Calculated properties

Crystal & Space group & Theory & Density [g/cm³] & Mean distance to the nearest neighbour [Å] & Lattice constant a [Å] & Lattice constant c [Å] & Mean distance from the Pb site to its 4 nearest neighbours [Å] \\
\hline
InPbTe & R$\bar{3}$m, no. 166 & r²SCAN+rVV10 & 6.624 & 2.878 & 4.516 & 38.29 & 2.886 \\